Calculated properties

Within HSE06, the (Y_{Al} + Zn_{Al}) complex in wurtzite AlN (charge +1, spin 1, about C1 symmetry, nucleus: Al with 4 N at 1.87 to 1.91 Å, 4.34 Å from the atom with the most spin) is found to have a ²⁷Al nuclear quadrupole coupling constant (NQCC) of 5.07 MHz, an EFG asymmetry parameter η of 0.37, a net spin within the atom's Voronoi cell of -0.003 electrons, a site-projected net spin of s character (PAW sphere) of -0.003 electrons, a p-orbital spin population in the atom's PAW sphere of -0.004 electrons and a d-orbital spin population in the atom's PAW sphere of 0.004 electrons.
The (Ca_{Al} + V_{Al}) complex in alpha-Al₂O₃ (charge -3, spin 1/2, about C1 symmetry, nucleus: Al with 6 O at 1.79 to 1.99 Å, 1.79 Å from the atom with the most spin) was studied in HSE06, where its ²⁷Al nuclear quadrupole coupling constant (NQCC) equals -6.82 MHz, its EFG asymmetry parameter η equals 0.34, its net spin within the atom's Voronoi cell equals -0.002 electrons, its site-projected net spin of s character (PAW sphere) equals -0.002 electrons and its p-orbital spin population in the atom's PAW sphere equals -0.004 electrons.